| formula | case | theory | remark | result |
|---|---|---|---|---|
| clean Si(001)-(2×1) surface | band of the symmetric B-H stretch of BH2 bonded to Ge (one mode per cell) at the reacting site after the step BH3(g) → BH2* + H* (at neighbouring atoms of two dimers in one row (bare Si and bare Ge)), 2.4 nm² cell | r2SCAN+rVV10 | not checked against measurements; this method's intensities are noisy on Si and Ge, and weak ones by twofold or more; the product may have lower forms | surface-normal component of the infrared intensity per cell 20 km/mol |
| OH-terminated amorphous Al2O3 (7.2 OH nm⁻²) | reaction [C6H5N]H* + Ru(EtCp)2 → [C6H5N]Ru(EtCp)* + EtCpH (Ru(EtCp)2 = bis(ethylcyclopentadienyl)ruthenium) at a full inhibitor layer of aniline (bound by aniline + OH* → C6H6N* + H2O; 4.5 per nm²), less one molecule per cell,, 1.11 nm² cell, gas at 10 Pa | transition-state theory on ωB97M-V//r2SCAN+rVV10 | not checked against measurements; a higher saddle may lie on the way; crowded by its periodic images; one patch of a glass that a learned potential made; the slab has a lower form; with estimated vibrations | Arrhenius activation energy E_a with the adsorbed state as initial state, T = 250 °C 4.02 eV; log10 of the rate constant from the adsorbed state in s⁻¹ at 250 °C -26.8 |
| gaseous ZnEt2(NCMe) | name: (acetonitrile)diethylzinc | binary-encounter-Bethe (BEB) theory on Hartree-Fock orbitals with an ωB97M-V threshold | not checked against measurements | total electron-impact ionization cross section at 8 eV 0.0248 Å²; total electron-impact ionization cross section at 10 eV 0.497 Å²; total electron-impact ionization cross section at 12 eV 1.18 Å²; total electron-impact ionization cross section at 15 eV 3.13 Å²; total electron-impact ionization cross section at 20 eV 7.47 Å²; total electron-impact ionization cross section at 30 eV 14.0 Å² |
| electron-impact cracking of RhH(CO)3 gas to RhH(CO)2⁺ + CO + 2e⁻ | - | r2SCAN-D4//ωB97X-D3(BJ) | not checked against measurements | thermodynamic threshold energy at 0 K 9.94 eV |